Simulation summary

bare Ge(100) in the p(2×2) buckled-dimer reconstruction, Hf atom (bonded to 4 N, and to 2 Ge of the surface) of intact adsorbed Hf(NMe2)4, adsorbed at a surface density of 0.78 × 10¹⁴ per cm² | HSE06 ΔSCF on r²SCAN+rVV10 geometries (remark: its lab check passed, but had no case like this; its calibration, in a metal, may not carry over; less sure, as electrons probably drifted into a level that the hole pulls down; less sure for a transition metal in a compound) | core-level Hf 4f7/2 binding energy (from the vacuum level of the adsorbate-free surface, calibrated to one measured line) 21.00 eV
Zr2Al2O7 (amorphous), reaction Zr-O + NH3 → Zr-NH2 + H-O of one molecule with one Zr-O bond, at one representative 2.17 Å Zr–O bond, attacked Zr coordinated by 7 O, leaving O by 1 Al and 2 Zr at 97° and 107° to that bond | r²SCAN on r²SCAN+rVV10 geometries (remark: not checked against measurements; a learned potential made the glass; other bonds change too; the search is unsure in glasses with a metal) | energy of the molecule beside the bond before it reacts (relative to the free gas and the empty glass) 1.74 eV
polar orthorhombic (Pca21) ZrO2 with Mg on 6.25% of the cation sites and compensating vacancies on 3.12% of the O sites, (001) film at 0% biaxial strain, one quasi-random Zr30Mg2O62 cell, lowest unconstrained path found for polarization reversal in 32 formula units | r²SCAN+rVV10 (remark: the polar phase is strongly distorted) | volume per cation site (at the transition state) 33.78 Å³ | calculated band gap (at the transition state) 4.37 eV
H–Si(110) (one Si–H bond per top-layer atom), surface Si atom (bonded to H and 3 Si; 2.0 Å below the adsorbate-free surface's top heavy atom) beside intact adsorbed RuO4, adsorbed at a surface density of 0.80 × 10¹⁴ per cm² | PBEsol ΔSCF on r²SCAN+rVV10 geometries (remark: its lab check passed, but had no case like this; at best metastable, as a reacted form is lower; a bond of the surface opens) | core-level Si 2p3/2 binding energy (from the vacuum level of the adsorbate-free surface, calibrated to one measured line) 104.26 eV | core-level Si 2p3/2 binding-energy shift (relative to the substrate's own line) 0.23 eV
additional N atom in a-W64B20N16, averaged over cells, tunneling neglected | PBEsol + harmonic transition-state theory on rescaled r²SCAN geometries and vibrations (remark: not checked against measurements; a site's energy may be too low, if the glass itself settled; a most stable site has a host atom moved to another place, and a lower one may have been missed; a cell of the glass isn't fully settled; the settled glass's own saddles weren't calculated, which makes the barrier unsure; exchange with the host's own atoms wasn't searched, and may be easier; for H in metallic glasses such barriers are mostly above the measured ones; a learned potential made the glass; may be off by several orders of magnitude) | log10 of the diffusivity in m²/s (25 °C) -48.3 | log10 of the diffusivity in m²/s (100 °C) -40.0 | log10 of the diffusivity in m²/s (400 °C) -25.1
the reaction SiClOC(CH3)(CHC(CH3)(O))* → SiOC(CH3)(CHC(CH3)(O))* + Cl* on Sc/Si-terminated ScSi(010) (axes c < a < b) | r²SCAN+rVV10//rev-vdW-DF2 (remark: not checked against measurements) | reaction energy (each species adsorbed separately) -0.92 eV
aq. H2O2 oxidation of InCl2(H2O)-SbH2 (In-Sb bond, InSb cluster model), alternative path (not the lowest found) via multi-step oxidation, 3 extra explicit waters, 1 M etchant | ωB97M-V/SMD//B3LYP-D4 (remark: this method missed its lab check; the vibrations don't confirm a saddle; probably too high, as this functional overestimates saddles with a long O-O bond; the metal has fewer neighbors than in many solids, so may react far more easily than its film; the metal may hold too few waters; ωB97M-V's barriers on metals are below measured ones) | Gibbs energy barrier at 25 °C (largest rise from the reactants or any minimum reached first) 122.5 kJ/mol
adsorbed SiCl3OH splitting into adsorbed SiCl3 and OH on tetragonal MoSi2(110) with Mo/Si termination | r²SCAN+rVV10//rev-vdW-DF2 (remark: not checked against measurements) | reaction energy (each species adsorbed separately) 0.21 eV
zinc-blende BN, Cr-on-B substitution, charge state +1, 2 unpaired electrons | PBEsol (partly with r²SCAN force constants) + T-matrix (remark: not checked against measurements; the defect's scattering is probably a little low; a charged defect's resonance can depend on the cell's size; leaves out scattering by the defect's spin or reorientation; from a small supercell, whose images affect the defect strongly) | lowest resonant phonon-scattering frequency (sharp or broad, from the scattering phase shifts) 6.8 THz
OH-terminated amorphous SiO2 (4.1 OH nm⁻²), band of the O-H stretch of hydrogen-bonded OH bonded to Si (the lower in wavenumber of 2 such; one mode per cell) at the reacting site after the step (O)2Hf(NEtMe)2* + H2O → (O)2Hf(NEtMe)(OH)* + HNEtMe (earlier: Hf(NEtMe)4 binds at O-H and loses NEtMe as HNEtMe, then the grafted group loses NEtMe as HNEtMe to another O-H), slab model with a cell area of 1.5 nm² | DFT (PBEsol) (remark: one small patch, and a learned potential made the glass; the product may have lower forms) | mean length of the stretching bonds 1.005 Å
the reaction Al(N(CH3)2)(EtCp)* → Al(N(CH3)2)* + (EtCp)* on Al-terminated NiAl(100) | optB88-vdW//rev-vdW-DF2 (remark: this method puts whole depositions too far uphill; an adsorbate's ring lies on the surface, and has nearly left its metal) | reaction energy (each species adsorbed separately) -0.45 eV
GaN, Sn-on-Ga substitution neighboring a H interstitial defect, minimum-energy configuration at every charge state | HSE06 hybrid DFT (remark: the pair may not be bound; not checked against measurements) | transition level above the valence band top at a hydrostatic volume change of -1.5% (+2/0) 2.090 eV | transition level above the valence band top at a hydrostatic volume change of +1.5% (+2/0) 2.123 eV | transition level above the valence band top at -2% biaxial strain in the (001) plane (+2/0) 1.993 eV | transition level above the valence band top at +2% biaxial strain in the (001) plane (+2/0) 2.087 eV | transition level above the valence band top at -1% strain under uniaxial stress along [100] in the most favourable orientation (+2/0) 2.059 eV | transition level above the valence band top at +1% strain under uniaxial stress along [100] in the most favourable orientation (+2/0) 2.100 eV
Ga vacancy near the interface between SiO2 and GaN(1-100), 6.3 Å from the interface 1 plane, in GaN, coordinated to 4 N | HSE06 hybrid DFT (remark: one site in one model; a metastable level; the defect moves or rebonds away from this site; this method missed its lab check) | transition level above valence band of GaN (+3/+2) 0.91 eV | transition level below conduction band of GaN (+3/+2) 2.30 eV | transition level above valence band of amorphous SiO2 (+3/+2) 1.80 eV | transition level below conduction band of amorphous SiO2 (+3/+2) 5.67 eV
hydroxylated α-Al2O3(0001), with 15.3 bridging OH per nm², reaction O-H* + Co(iPr-amd)2 → O-Co(iPr-amd)* + HiPr-amd (first ligand exchange; iPr-amd = N,N'-diisopropylacetamidinato), 1.37 nm² cell | r²SCAN+rVV10 | zero-point correction to the reaction energy (from the separated reactants to the separated products) 0.02 eV
CdMg3Te4 (space group #215), P-on-Cd substitution, ordered phase of the alloy | r²SCAN+rVV10 | unpaired electrons (charge +2) 1 | unpaired electrons (charge +1) 0.0 | unpaired electrons (charge 0) 1 | unpaired electrons (charge -1) 0.0 | unpaired electrons (charge -2) 1 | unpaired electrons (charge -3) 0.0
an extra Ru atom in amorphous Si4O5N2, charge 0, mean over cells | DD-PBE0 on r²SCAN geometries (remark: not checked against measurements; a learned potential made the glass; charge or spin leaves the guest in some cells; a lower path may be missing) | barrier to migrate 10 Å from its lowest site 2.49 eV